| crystal | theory | remark | vacancy–solute binding energy [eV] | activation energy for vacancy–solute exchange [eV] |
|---|---|---|---|---|
| isolated Sb atom in bulk Ag subjected to +1 GPa at 350 °C | PBEsol | positive pressure is hydrostatic tension | 0.217 | 0.499 |